Computed values

Task: estimate the BEEF-vdW on rev-vdW-DF2 geometries result for an ordered monolayer of the alkyne C12H5F17 (C-H* + R-C≡CH → C-CH=CHR*, R = 1H,1H,2H,2H-perfluorodecyl) on H-terminated (111) face of diamond, one H on every top C atom (remark: this kind of calculation missed its lab check).
Answer: packing density with the lowest energy per molecule among 2.61, 3.04 and 3.65 3.04 molecules/nm²

Task: estimate the r2SCAN+rVV10 result for the reaction Si-H + NH3 → Si-NH2 + H2 of one molecule with one Si-H bond in hydrogenated amorphous silicon, with 10% H (modelled as H12Si108) (at one 1.51 Å bond picked for a low product, with the attacked Si bonded to 1 H and 3 Si, and the leaving H to 1 Si) (remark: this method missed its lab check on reaction energies; a learned potential made the glass; some cells of the glass have a lower form).
Answer: Gibbs free energy of reaction at 25 °C with the byproduct released to the gas phase and each gas at 1 bar -0.52 eV, Gibbs free energy of reaction at 400 °C with the byproduct released to the gas phase and each gas at 1 bar -0.42 eV and Gibbs free energy of reaction at 900 °C with the byproduct released to the gas phase and each gas at 1 bar -0.33 eV

Q: What does HSE06 give for a Mg-on-Ga substitution next to a Si-on-Ga substitution in β-Ga₂O₃ (charge +1, spin 1/2, on the Ga site with 4 O at a mean 1.84 Å and the Ga site with 6 O at a mean 2.00 Å, about C1 symmetry, nucleus: Ga with 4 O at 1.83 to 1.87 Å, 4.36 Å from the atom with the most spin)?
A: The N↑ − N↓ in the atom's Voronoi cell is 0.001 electrons, the local p-channel spin population (PAW-sphere projection) is 0.001 electrons and the d contribution to the site's PAW-sphere spin magnetisation is 0.001 electrons.

Q: What does rev-vdW-DF2 give for Al(CH₃)ClI on Al/Cu-terminated θ-CuAl₂(101) (remark: this method missed its lab check)?
A: The ΔE_ads (negative for stable adsorption) is -1.58 eV and the formation energy relative to Al(s), CH₄(g), HCl(g), HI(g) and H₂(g) is -2.99 eV.

Task: estimate the RPBE//rev-vdW-DF2 result for the reaction H2* → 2 H* on Al/Ni-terminated NiAl(110) precovered with 14.9 H per nm² (0.94 nm² cell) (remark: the layer rearranges into a higher form than its reference, and a lower one may exist; DFT didn't follow the whole path).
Answer: reverse Ea relative to isolated adsorbed products 0.45 eV

Q: What does HSE06 give for a Si dangling bond (backed by two Si and one O) with added S near the interface of SiO2 on Si0.75Ge0.25(001) strained to Si (distance from interface 2 into the Si₀.₇₅Ge₀.₂₅: 0.8 Å) (remark: one site in one model; a lower structure may be missing; the passivant also bonds to other atoms; this method missed its lab check)?
A: The defect transition level (+1/-1) above EV of Si₀.₇₅Ge₀.₂₅ is 0.39 eV.

Task: estimate the DD-PBE0 on HSE06 geometries result for Zn on Si's site next to interstitial Na in diamond cubic Si in Fd-3m (charge 0, spin 1/2, about Cs symmetry, nucleus: Si with 4 Si at 2.33 to 2.35 Å, 3.86 Å from the atom with the most spin) (remark: probably depends on the cell's size; the isotropic part lacks core polarization).
Answer: Fermi-contact hyperfine coupling a for silicon-29 -5.08 MHz and axial component b of the ²⁹Si hyperfine tensor (A∥ = a + 2b) -3.83 MHz

Q: What does rev-vdW-DF2 give for SiH₃Cl on Si-terminated tetragonal WSi₂(112) with 12.9 preadsorbed O atoms per nm² (1.24 nm² of surface per periodic cell) (remark: this method missed its lab check on clean surfaces; the surface itself rearranges; it may split as it lands; may include a further rebuilding of the surface)?
A: The ΔE_ads (negative for stable adsorption) is -0.49 eV.

Q: What does RPBE//r2SCAN+rVV10 give for the reaction TiCl3* → TiCl2* + Cl* (further dissociation; following TiCl4 → TiCl3* + Cl*; the grafted Ti is bonded to two Ge of the surface) on bare Ge(100), with buckled dimers (p(2×2)) (1.28 nm² cell) (remark: not checked against measurements; a spin crossing wasn't calculated; a state may be no true minimum)?
A: The energy barrier of the reverse step is 0.49 eV.

Task: estimate the HSE06+D3(BJ) result for an S vacancy decorated with 2 H atoms in the interfacial region of amorphous HfO₂ on monolayer WS₂ (d = 1.5 Å from interface 1 into ML WS₂) (remark: one site in one model; the passivant doesn't stay bonded at the defect; its depth differs with its charge).
Answer: net spin magnetic moment in charge state +1 1 μB and maximum Hirshfeld spin moment on a single atom (W), charge state +1 0.49 μB

Task: estimate the r2SCAN+rVV10 on rev-vdW-DF2 geometries result for an ordered monolayer of the phosphonic acid C6H7O3P (R-PO(OH)2 → RPO3* + H2, R = phenyl) on unfunctionalized RuAl(110) (packing density 3.99 molecules/nm², 2 per supercell) (remark: not checked against measurements; r2SCAN+rVV10's magnetism here may be an artefact).
Answer: energy change per molecule on reaction of the gas with the uncoated surface (negative if energy is released) -2.38 eV and bare-substrate work function 4.81 eV

Task: estimate the RPBE result for W diffusing along a symmetric Σ5 (210)[001] tilt boundary in BCC molybdenum (remark: the same calculation in r2SCAN missed its lab check).
Answer: ΔE_sub of W relative to the most stable W state there 0.00 eV and E(W interstitial or interstitialcy) − E(most stable W state there) 1.99 eV

Task: estimate the PW6B95-D3(BJ)//ωB97X-D3(BJ) result for the gas-phase ligand exchange AlH(CH3)2 + Si(CH3)3(N(CH3)2) → AlH(N(CH3)2)(CH3) + Si(CH3)4 (remark: not checked against measurements).
Answer: activation enthalpy ΔH‡ at 298 K for the singlet pathway from isolated reactants 47.9 kJ/mol

Q: What does HSE06 give for a Si-on-Mg substitution in ordered Mg₀.₅Zn₀.₅Se in P-4m2 (chemically ordered alloy)?
A: The dNN(Si–Se) at q = +2 is 2.30 angstrom, the displacement of Si from the lattice site in charge state +2 is 0.01 angstrom, the dNN(Si–Se) at q = 0 is 2.40 angstrom and the displacement of Si from the lattice site in charge state 0 is 1.56 angstrom.

Q: What does PBEsol ΔSCF on r2SCAN+rVV10 geometries give for a C atom (in C5H7O2; bonded to O and 2 C; one of 2 alike) of reacted acetylacetone (enol) (split into C5H7O2 (on Hf) and H (on O)) on clean (-111) face of HfO₂ in the monoclinic phase (areal coverage of 0.76 per square nanometer) (remark: not checked against measurements; other products may be lower; less sure, as electrons probably drifted into a level that the hole pulls down)?
A: The C 1s binding energy shift referenced to the C bonded to O and 2 C in gas-phase Hacac, C-O bond length 1.25 Å, C-C bond lengths 1.43 to 1.50 Å is -0.58 eV.

Q: What does harmonic transition-state theory on RPBE//rev-vdW-DF2 give for the reaction Al(dmap)Cl* → Al(dmap)* + Cl* on Al-terminated Ni2Al3(10-11) (dmap: 1-dimethylamino-2-propoxide) (remark: an earlier saddle may be higher)?
A: The log10(k1/s⁻¹), forward step, T = 200 °C is 7.5, the log10(k1/s⁻¹), forward step, T = 300 °C is 8.3, the log10(k1/s⁻¹), forward step, T = 400 °C is 8.9 and the log10 of the site-normalized backward rate constant in s⁻¹ at unit coverages, 300 °C is 7.3.

Q: What does r2SCAN+rVV10 give for single Zn atom on freestanding 1H-MoTe₂ monolayer with an Te divacancy formed by removing the top and bottom Te atoms of one column (adatom binding site, substrate supercell of 61 atoms)?
A: The highest occupied eigenvalue aligned to the electrostatic vacuum potential on the atom's side is -4.79 eV and the energy of the lowest unoccupied state referenced to the atom-side vacuum level is -4.22 eV.

Q: What does r2SCAN+rVV10 give for the etch reaction CdF2(s) + 2 HCOOH(g) → Cd(HCOO)2(g) + 2 HF(g) of bulk solid CdF₂ in Fm-3m?
A: The energy change of the overall reaction per etched atom is 2.45 eV.

Q: What does transition-state theory on RPBE with PBEsol's prefactor give for Mg/Ru(0001) (single adatom, B step, triangular microfacet) (remark: the same calculation in r2SCAN+rVV10 missed its lab check on barriers; only a scale, as the barrier is under 3 kT)?
A: The Γ_hop per path on the terrace at 25 °C is 1.9e+11 s⁻¹, the Γ_hop per path on the terrace at 100 °C is 3.2e+11 s⁻¹, the Γ_hop per path on the terrace at 250 °C is 5.6e+11 s⁻¹ and the Γ_hop per path on the terrace at 400 °C is 7.6e+11 s⁻¹.

Task: estimate the optB88-vdW//rev-vdW-DF2 result for adsorbed SiH₂I on the silicon-terminated (110) surface of Mo₃Si already bearing 3.7 PF₃ per square nanometer (1.35 nm² of surface per periodic cell) (remark: the same calculation in rev-vdW-DF2 missed its lab check on clean surfaces).
Answer: formation energy E_f with respect to gaseous SiH₄, HI and H₂ -1.56 eV

Q: What does HSE06 give for interstitial In near the interface of amorphous Al2O3 on amorphous InGa3Zn2O8 (1.7 Å into the amorphous InGa3Zn2O8 from interface 1, bonded to 5 O at charge +3, bonded to 3 O + 1 Zn at charge +1) (remark: one site in one model)?
A: The net spin magnetic moment in charge state +2 is 1 μB, the length of the shortest bond formed by the In atom, with O, charge state +2 is 2.071 angstrom, the intrinsic atomic orbital charge, In atom, q = +2 is 0.83 e and the maximum Hirshfeld spin moment on a single atom (In), charge state +2 is 0.41 μB.

Task: estimate the ωB97M-V/SMD//B3LYP-D4 result for the aqueous cleavage of the Si-N bond of Si(SiH3)(NH2)2-NHSiH3 (a cluster model of silicon-rich nitride) by HF with H3O⁺ (3 more waters included explicitly, 1 mol dm⁻³ etchant with its components already associated, proceeds associatively) (remark: this method missed its lab check; the change with temperature is unreliable; probably overstates the barrier, as another protonated group would leave first; ωB97M-V's Si-N barriers are far below those from measured etch rates).
Answer: largest free energy barrier at 80 °C measured from the reactants or any preceding on- or off-pathway minimum 41.4 kJ/mol and log10(k_Eyring/s⁻¹) per bond at 80 °C with 1 mol/L pre-associated etchant 6.8

Q: What does rev-vdW-DF2 give for the elementary step SiCl₄* + * → SiCl₃* + Cl* on Rh(100) (remark: the saddle is mainly another motion than the bond's breaking; further bonds break past the saddle)?
A: The Si–Cl distance in the transition state, breaking bond is 2.08 angstrom, the magnitude of the imaginary frequency at the transition state in the rigid-slab approximation is 87 cm-1, the net QTAIM charge on the adsorbate in the transition state is -0.03 e and the ΔZPE‡ (forward) is -0.02 eV.

Task: estimate the r2SCAN+rVV10//rev-vdW-DF2 result for adsorbed Ti(CH₃)Cl₃ on the aluminum-terminated (110) surface of Al₃Ti already bearing 7.1 CH₃ per square nanometer (1.4 nm² of surface per periodic cell) (remark: the same calculation in rev-vdW-DF2 missed its lab check on clean surfaces; an adsorbed state may be short-lived; the layer has a lower arrangement that the search missed; the search may have missed a lower arrangement of the layer; the layer is metastable).
Answer: ΔE_ads (negative for stable adsorption) -0.38 eV

Q: What does PBEsol give for N at a vacancy of W near W on Si's site in Si₃W₅ in I4/mcm (replacing one 8h Si atom) (remark: not checked against measurements; may not be converged with the cell's size)?
A: The formation energy relative to that of off-center N on Si's site, at the 8h Si site is -0.75 eV.

Q: What does HSE06 give for an Al-on-Ge substitution next to an O-site vacancy in hexagonal GeO₂ (charge 0, spin 1/2, about C1 symmetry, nucleus: Ge with 3 O at 1.76 to 1.78 Å, with the most spin) (remark: the isotropic part lacks core polarization)?
A: The ⁷³Ge A-tensor principal component with the smallest absolute value is -622 MHz, the principal HFCC A(⁷³Ge), intermediate in magnitude is -623 MHz and the ⁷³Ge principal hyperfine coupling constant (largest in magnitude) is -690 MHz.

Task: estimate the TASK result for H interstitial defect in the vicinity of the orthorhombic HfO₂(100)/a-SiO₂ interface (1.9 Å from interface 1 in a-SiO₂, bonded to 1 O for q = +1 and to 1 Si for q = -1) (remark: one site in one model; a metastable level in HSE06; the H stays a proton, with its electrons on the stack's own atoms; the same calculation in HSE06 missed its lab check).
Answer: position of the +1/0 level above the valence-band top of orthorhombic HfO₂ 5.30 eV

Task: estimate the RPBE on r2SCAN geometries result for Ru migration by the vacancy mechanism in TiSi2 in Cmcm (on Ti's site, paired with a vacancy of Ti, axes a < c < b, rich limits set by the pure elements or spontaneous vacancies, ignoring other compounds) (remark: the same calculation in r2SCAN missed its lab check; an upper bound; diffusion in real samples may be far faster).
Answer: Ti-rich activation energy for diffusion via equilibrium vacancies 6.31 eV and Si-rich activation energy for diffusion via equilibrium vacancies 4.93 eV

Q: What does HSE06 on r2SCAN geometries give for a Ga atom (bonded to 4 O; 3.83 Å from the defect) at an O vacancy holding one H (charge -1; as H on metal; the missing O was bonded to 1 In, 2 Ga and 1 Zn; nearest metals Ga at 1.6 Å, Ga at 1.8 Å, Zn at 2.5 Å, In at 2.8 Å and Ga at 3.3 Å) in amorphous In-Ga-Zn oxide (In:Ga:Zn = 2:3:1) (remark: such values missed their lab check; a learned potential made the glass; metals trap two of the electrons, and in HSE06 such forms are almost never as stable as charge +1)?
A: The NQCC C_Q for Ga-71 is -23.5 MHz.

Q: What does rev-vdW-DF2//r2SCAN+rVV10 give for the reaction Zr(acnac)* + F* + Hacnac(g) → Zr(acnac)2* + HF(g) (acnac = 4-iminopent-2-en-2-olate) at the added Zr atom (originally bonded to 6 F) on β-ZrF₄(100) + 1 ZrF₄ unit (simulation cell with a 1.54 nm² cross-section parallel to the surface) (remark: not checked against measurements)?
A: The reaction energy of the ligand's uptake is -0.52 eV.

Task: estimate the HSE06 ΔSCF result for a Ga atom (bonded to 3 O at 1.83 to 1.94 Å and 1 In at 2.64 Å; 2.3 Å from the defect's centre; 6.8 Å into the amorphous InGaZnO4 from the other interface) at an O vacancy with added 2 H (charge +2; 5.1 Å into the amorphous InGaZnO4 from the interface) in a stack of HfO₂ on InGaZnO₄ (both amorphous) (remark: atoms' shifts narrowly missed their lab check; one small model of the interface; includes a wider rearrangement of the stack; the passivant doesn't stay bonded at the defect).
Answer: ΔBE(Ga 2p) vs. the interior mean of defect-free amorphous InGaZnO₄ 0.17 eV

Task: estimate the r2SCAN result for a La-on-Al substitution next to a H interstitial in alpha-Al₂O₃ in R-3c (in the q = +1 charge state).
Answer: Al Bader charge (one atom, 2.8 Å from the defect center) 2.51 e, average Bader charge of 2 O atoms 2.8 Å from the defect center (lower-valued of 2 types at that distance) -1.67 e, q_Bader(O) for one atom 2.8 Å from the defect center (higher of 2 distinct values at this distance) -1.57 e, O Bader charge (one atom, 3.3 Å from the defect center) -1.67 e, Bader charge on a single O atom at 3.5 Å from the defect centre, the lower of 2 distinct values there -1.67 e and q_Bader(O) for one atom 3.5 Å from the defect center (higher of 2 distinct values at this distance) -1.57 e